Computed values

formula	symmetry	system	expt.	theory	remark	result
HfZrW2V4Ge4	I4mm, no. 107	-	-	HSE06	-	lowest optical phonon at the zone centre (negative if imaginary) 82.86 cm⁻¹
RuNi2Cu	P-6m2, no. 187	-	-	PBEsol	-	energy of formation 0.10 eV per atom
KZrO3	C2/m, no. 12	-	-	HSE06	-	theoretical band gap 4.88 eV
CoAuBi3	P21/m	-	-	PET-OMat-S (machine-learned potential)	without LO-TO splitting	top optical phonon 203 cm⁻¹
SnPt2Se6	P-3m1, no. 164	(0001) in-plane biaxial strain of +1%	-	r2SCAN+D3(BJ)	-	lowest optical phonon at the zone centre (negative if imaginary) 22.15 cm⁻¹
SiSn	P63mc, no. 186	(0001) in-plane biaxial strain of -1%	-	MACE-MPA-0 (machine-learned potential)	-	energy relative to the unstrained cell 2.078 meV/atom; mean in-plane stress, positive in tension -1.237 GPa
tungstenite (WS2)	P63/mmc, no. 194	-3% axial strain in the [1-100] direction	unstrained WS2 (P63/mmc): smallest direct gap = 1.98 eV (300 K, A exciton transition energy, exciton binding not added)	r2SCAN+D3(BJ)	-	theoretical smallest direct gap 2.047 eV
Ba4SeTe3	Cmmm, no. 65	-	-	GW (G0W0 from r2SCAN)	-	theoretical band gap 2.68 eV